Calculated properties

| compound | space group | method | result |
|---|---|---|---|
| CsKSr2Bi2 | P4mm | HSE06 hybrid DFT | calculated band-gap energy 1.09 eV |
| monoclinic Zr2Nb2B3 | C2/m | PET-OMAD-S (machine-learned potential) | θD from the mean sound velocity 507.2 K |